{"compound": "methylated amorphous SiO2 (a model of SiOCH), with 2.8 Si-CH3 and 1.4 OH per nm², carrying the product of O-H* + Mo(NtBu)2(NMe2)2 → O-Mo(NtBu)2(NMe2)* + HNMe2", "system": "H2 adsorbed, simulation cell cross-section 1.45 nm²", "method": "transition-state theory on ωB97M-V//r2SCAN+rVV10", "remark": "not checked against measurements; one patch of a glass that a learned potential made; the reference surface relaxed to a lower form; the slab may have a lower form", "log10 of the rate coefficient for molecular desorption in s⁻¹ at 350 °C": 13.0, "log10 of the rate coefficient for molecular desorption in s⁻¹ at 450 °C": 13.0}